DFT results

[DFT-r2SCAN] Li8TaNb7O24 (space group R3): maximum Pockels coefficient r_max = 26.8 pm/V, maximum n³r = 281 pm/V, largest n³r divided by the dielectric constant along the field = 10.7 pm/V
[DFT-r2SCAN] Li4TaNb3O12 (space group R3): maximum Pockels coefficient r_max = 27.0 pm/V, maximum n³r = 282 pm/V, largest n³r divided by the dielectric constant along the field = 10.4 pm/V
[r²SCAN and r²SCAN+rVV10] rhombohedral CdSe (space group R3m, rhombohedral): maximum Pockels coefficient r_max = 4.20 pm/V, maximum n³r = 68.7 pm/V, largest n³r divided by the dielectric constant along the field = 6.94 pm/V
[r²SCAN and r²SCAN+rVV10] orthorhombic CaAu2GeS4 (space group I222, orthorhombic): maximum Pockels coefficient r_max = 2.08 pm/V, maximum n³r = 29.6 pm/V, largest n³r divided by the dielectric constant along the field = 2.25 pm/V